hybrid DFT (HSE06) run on MnAl4O8 [P2_1/c] finished: volume = 8.6 Å³ per atom
DFT (r2SCAN) run on MnGeO4 [P4_2/m] finished: net magnetic moment = 0.00 μB per atom
r2SCAN+rVV10 run on Cd4AsPI2 [I-42m] finished: bulk modulus = 38 GPa
DFT (r2SCAN) run on chalcopyrite MgSiAs2 finished: volume = 23.4 Å³ per atom